Simulation summary

With PBEsol ΔSCF on r2SCAN+rVV10 geometries, we obtain for a C atom (bonded to 2 N, and to Si of the surface) of intact adsorbed 1,3-dimethylimidazol-2-ylidene on amorphous SiO2 with 4.1 Si-CH3 groups/nm² (surface concentration Γ = 0.69 nm⁻²) (remark: its lab check passed, but had no case like this; one small patch, and a learned potential made the glass) a C 1s binding energy (referenced to the vacuum level of the adsorbate-free surface, calibrated to one measured line) of 291.45 eV.